Calculated properties

| Compound | Functional | Remark | Terrace migration energy for hopping, upper terrace [eV] | Barrier to adatom hopping along the ascending step edge, on the lower terrace side [eV] | Step-descent barrier by hopping, from the upper step edge [eV] | Additional step-edge barrier for hopping down, taken as descent saddle energy minus terrace saddle energy [eV] | E$_{ex}$ for descent of the step (from the upper edge) [eV] | Ehrlich–Schwöbel barrier via atomic exchange (saddle-point energy at the step minus that on the terrace) [eV] |
|---|---|---|---|---|---|---|---|---|
| individual Cr adatom at the Pd(111) B-step with triangular microfacets | RPBE | the same calculation in r2SCAN+rVV10 missed its lab check on barriers; the adatom is metastable, as it's lower once it enters or rearranges the surface; the slab's magnetism may be an artefact | 0.060 | 0.349 | 0.587 | 0.548 | 0.139 | 0.100 |
| individual Au adatom at the Zn(0001) B-step with triangular microfacets | r2SCAN+rVV10 | this method missed its lab check on barriers; the adatom is metastable, as it's lower once it enters or rearranges the surface | 0.033 | 0.369 | 0.057 | -0.179 | 0.029 | -0.207 |
| isolated Fe adatom at a close-packed step edge of Pt(100) | DFT (PBEsol) | the same calculation in r2SCAN+rVV10 missed its lab check on barriers | 1.226 | 0.863 | 1.279 | 0.193 | 0.850 | -0.236 |
| a single Zn adatom at an A step (with a square microfacet) of Al(111) | RPBE | the same calculation in r2SCAN+rVV10 missed its lab check on barriers | 0.038 | 0.262 | 0.098 | 0.034 | 0.051 | -0.013 |
| individual Mo adatom at the Mg(0001) B-step with triangular microfacets | r2SCAN+rVV10 | this method missed its lab check on barriers; the adatom is metastable, as it's lower once it enters or rearranges the surface; functionals disagree on its spin | 0.028 | 0.165 | 0.486 | 0.359 | 0.022 | -0.105 |
| one Cu adatom at the A step of Au(111), the step with a square microfacet | r2SCAN+rVV10 | this method missed its lab check on barriers | 0.104 | 0.587 | 0.409 | 0.251 | 0.134 | -0.024 |